{"compound": "4H-silicon carbide", "space_group": "P6_3mc", "system": "carbon-vacancy pair (C_Si–V_Si), 4H polytype, charge -1, spin 3/2, on the hexagonal site of Si and the quasi-cubic site of Si, about Cs symmetry, nucleus: C with 1 C at 1.57 Å and 2 Si at 1.88 to 1.89 Å, with the most spin", "method": "r²SCAN on HSE06 geometries", "remark": "in a test radical the isotropic part was over 25% off the all-electron value", "isotropic ¹³C hyperfine coupling a [MHz]": 58.5, "axial ¹³C hyperfine coupling b (A∥ = a + 2b) [MHz]": 22.2}
{"compound": "carbon (C)", "space_group": "Fd-3m", "system": "oxygen–vacancy pair (O_C–V_C), charge -1, spin 3/2, about Cs symmetry, nucleus: C with 4 C at 1.53 to 1.55 Å, 2.35 Å from the atom with the most spin", "method": "DD-PBE0 on HSE06 geometries", "remark": "the ground state is unsure", "isotropic ¹³C hyperfine coupling a [MHz]": 12.1, "axial ¹³C hyperfine coupling b (A∥ = a + 2b) [MHz]": 1.22, "net spin on the atom (in its Voronoi cell) [electrons]": 0.032}